Calculated properties

V₃Ga₂N₂ in P6̄m2
functional: r2SCAN meta-GGA
D_calc: 6.63 g/cm3
formation energy ΔE_cp relative to the most competing phases: 99 meV per atom
cohesive energy (E_coh): 5.00 eV/atom
N(E_F): 0.59 per eV per atom

CdB6O10 in P213
functional: r2SCAN meta-GGA
D_calc: 3.09 g/cm3
formation energy ΔE_cp relative to the most competing phases: 58 meV per atom
cohesive energy (E_coh): 6.31 eV/atom

AlVO₄ in R3̄
functional: r2SCAN+rVV10
D_calc: 3.35 g/cm3
formation energy ΔE_cp relative to the most competing phases: 111 meV per atom
cohesive energy (E_coh): 6.13 eV/atom

Hg5Cd11P32 in P1
functional: r2SCAN+rVV10
D_calc: 4.87 g/cm3
formation energy ΔE_cp relative to the most competing phases: 17 meV per atom
cohesive energy (E_coh): 2.87 eV/atom

Hf2Si2AsTe in Pmna
functional: r2SCAN meta-GGA
D_calc: 8.91 g/cm3
formation energy ΔE_cp relative to the most competing phases: 45 meV per atom
N(E_F): 0.32 per eV per atom

Ti3P-type Nb3Si in P42/n
functional: r2SCAN meta-GGA
D_calc: 7.49 g/cm3
formation energy ΔE_cp relative to the most competing phases: 11 meV per atom
cohesive energy (E_coh): 6.47 eV/atom
N(E_F): 0.60 per eV per atom
measured: density = 7.52 g/cm³ (Ti3P type, from lattice parameters)

Ca₄SiS₂ in Cmmm
functional: r2SCAN meta-GGA
D_calc: 2.12 g/cm3
cohesive energy (E_coh): 4.04 eV/atom
N(E_F): 0.371 per eV per atom

Zr₅PdGe₂ in Cmcm
functional: r2SCAN meta-GGA
D_calc: 7.38 g/cm3
formation energy ΔE_cp relative to the most competing phases: 86 meV per atom
cohesive energy (E_coh): 5.73 eV/atom
N(E_F): 0.68 per eV per atom

Nb₄GeB₄ in Immm
functional: r2SCAN meta-GGA
D_calc: 7.61 g/cm3
cohesive energy (E_coh): 6.64 eV/atom
N(E_F): 0.46 per eV per atom

FeOsIrGe in F4̄3m
functional: r2SCAN meta-GGA
D_calc: 15.53 g/cm3
formation energy ΔE_cp relative to the most competing phases: 207 meV per atom
cohesive energy (E_coh): 5.94 eV/atom
N(E_F): 0.49 per eV per atom

KBa₈Cu₈P₈ in P3̄m1
functional: r2SCAN+rVV10
D_calc: 5.11 g/cm3
formation energy ΔE_cp relative to the most competing phases: 34 meV per atom
cohesive energy (E_coh): 4.03 eV/atom
N(E_F): 0.17 per eV per atom

Ca₃Cd₂As₂Se₂ in R3̄m
functional: r2SCAN+rVV10
D_calc: 4.85 g/cm3
formation energy ΔE_cp relative to the most competing phases: 12 meV per atom
cohesive energy (E_coh): 3.75 eV/atom

OsSi2P4 in Cm
functional: r2SCAN meta-GGA
D_calc: 5.36 g/cm3
formation energy ΔE_cp relative to the most competing phases: 33 meV per atom
cohesive energy (E_coh): 4.81 eV/atom

PaGeTe in I4/mmm
functional: r2SCAN meta-GGA
D_calc: 9.46 g/cm3
formation energy ΔE_cp relative to the most competing phases: -74 meV per atom
cohesive energy (E_coh): 5.02 eV/atom
N(E_F): 0.60 per eV per atom

IrNbMoO₆ in P4₂nm
functional: r2SCAN+rVV10
D_calc: 7.91 g/cm3
formation energy ΔE_cp relative to the most competing phases: 147 meV per atom
cohesive energy (E_coh): 6.17 eV/atom

Cu(HSO₄)₂ in P2₁/c
functional: r2SCAN+U+rVV10
D_calc: 3.08 g/cm3